BaPdGe3 (I4mm) by MS2 (remark: doubtful: it includes the strain energy of another functional's geometry) -> E_f -0.62 eV/atom